Simulation summary

According to LDA, polar orthorhombic (Pca21) Hf0.5Zr0.5O2 with Sr on 3.12% of the cation sites and compensating vacancies on 1.56% of the O sites ((001) film, +1% biaxial strain, Zr16Hf15SrO63 SQS cell, homogeneous polarization switching via Pbcm with O crossing the cation planes) (remark: not checked against measurements) has a ferroelectric switching energy barrier of 145.2 meV per formula unit, a reaction energy of polarization switching, E_final − E_initial, without dopant rearrangement of 0.5 meV per formula unit and a spontaneous polarization Ps (half the switched charge along c) of 65.4 μC/cm². At the PBEsol (partly with r²SCAN force constants) + T-matrix level, substitutional Ni (NiGe) in Ge (charge-neutral) (remark: not checked against measurements; rough, as its electronic state depends on the k-points; the host's gap nearly or wholly closes in this functional; rough, as an atom is too loosely held to be harmonic; the force constants are rough) shows a lowest-lying phonon scattering resonance frequency, phase-shift derived, sharp or broad of 0.70 THz. According to RPBE on r²SCAN geometries, a Cd interstitial defect (Cd_i) in TaN (P-6m2, No. 187) (remark: not checked against measurements; a structure wasn't relaxed in its final electronic state; a lower, disordered structure isn't counted; it pushes an atom of Ta off its site) has a dissolution energy of Cd, referenced to bulk Cd of 14.77 eV. According to rev-vdW-DF2, the band of the bend of OH bonded to Si (mixed with the Si-O stretch of OH bonded to Si; motion of the slab's own bonds; the lower in wavenumber of 2 such; one mode per cell) at the reacting site before the step O-SiMe3* + MoO2Cl2 → O-MoO2Cl* + SiMe3Cl (earlier: SiMe3(NMe2) binds at O-H and loses NMe2 as HNMe2) on (101) surface of α-cristobalite SiO2 with 4.9 Q³ silanols/nm² (cell area 1.6 nm²) (remark: such values missed their lab check in r2SCAN+rVV10) has a harmonic vibrational wavenumber ν̃ of 866 cm⁻¹.